Tl2CdCl2F2 [I4/mmm, tetragonal]
functional: DFT (r2SCAN)
splitting of the top two valence bands: 0.03 eV

Sr4BiI5 [C2/m, monoclinic]
functional: r²SCAN+rVV10
splitting of the top two valence bands: 0.44 eV